Calculated properties

r2SCAN meta-GGA run on amorphous form of InGaZnO4, O atom (bonded to 1 In, 1 Ga and 2 Zn; to 1 Ga and 2 Zn without the defect; 3.81 Å from the defect) at interstitial H (charge -1; as a hydroxyl; nearest metals Zn at 2.2 Å, Ga at 2.4 Å, Ga at 2.6 Å, In at 2.7 Å and Ga at 3.1 Å) (remark: such values missed their lab check; a learned potential made the glass; the structure isn't a minimum in HSE06; metals trap two of the electrons, and in HSE06 such forms are almost never as stable as charge +1; includes a lasting rearrangement of the glass) finished: ¹⁷O QCC (C_Q) = -4.35 MHz, electric field gradient asymmetry parameter = 0.79